Sc₂GaN₃ [Immm]
functional: PET-OMat-S (machine-learned potential)
min. optical phonon freq. at Γ (imag. as negative): 54.89 cm-1

In₂AlAs₂Sb [P3m1], pressurized to 3 GPa
functional: DFT (PBEsol)
remark: without LO-TO splitting
highest phonon wavenumber at q = 0 (without LO–TO splitting): 320 cm-1

Fe2Co5Cu3 [P3m1]
functional: DFT (PBEsol)
crystallographic density Dx: 9.206 g/cm^3
average nearest-neighbor distance: 2.439 Å
lattice parameter a: 2.466 Å
unit cell dimension c: 20.44 Å
average Cu-site bond length (12 nearest neighbors): 2.500 Å

LiAg₂Al [Fm3̄m]
functional: rSCAN
heat of formation: -0.2 eV per atom

WMoO₆ [P4cc], -2.25% (001) biaxial strain
functional: DFT (PBEsol)
V/N: 13 Å3/atom

LuYAl₂O₆ [I4̄2m], using the LaYAl₂O₆ cell parameters
functional: DFT (r2SCAN)
calculated electronic band gap: 4.3 eV

BaTe₃ [P4̄2₁m], +2.4% uniaxial strain parallel to [100]
functional: DFT (PBEsol)
E_strained − E_unstrained: 1.649 meV atom⁻¹
applied uniaxial stress (σ > 0 for tension): 0.652 GPa

Mn2PdAg3O6 [C2/m]
functional: DFT (r2SCAN)
largest local spin magnetic moment μ_spin: 3.760 Bohr magnetons

YNiGe [Pnma]
functional: DFT (PBE)
V/N: 18 Å3/atom

marcasite-type RuAs2 [Pnnm], -0.75% uniaxial strain along [010]
functional: DFT (PBE)
conduction-band effective mass: 0.72 m_0

Sn4S3Se [Cmmm], +1.5% biaxial strain in the (001) plane
functional: MACE-MPA-0 (machine-learned potential)
V/N: 26 Å3/atom

KBiTe₂ [R3̄m]
functional: PBEsol0
calculated smallest direct gap: 2.332 eV

Ta₃NiSi₄ [Pm], under biaxial strain of -4.5% in the (001) plane, other dimensions fixed
functional: DFT (PBEsol)
average nearest-neighbor distance: 2.317 Å
d_min(Ni–first shell): 2.141 Å
maximum distance from Ni to its first-shell neighbors: 2.823 Å

TaC [P6₃mc], initial space group P63mc, form 2
functional: RPBE
near-Fermi-level density of states (DOS, window half-width ≈ 0.2 eV): 0.351 states/eV per atom

PbAl₂Te₄ [I422]
functional: DFT (PBEsol)
remark: doubtful
mean clamped-ion dielectric constant: 14.12
n∞ (orientational average): 3.757

Cd₂Hg₅S₇ [R3m]
functional: Stillinger-Weber (force field)
min. optical phonon freq. at Γ (imag. as negative): 26.35 cm-1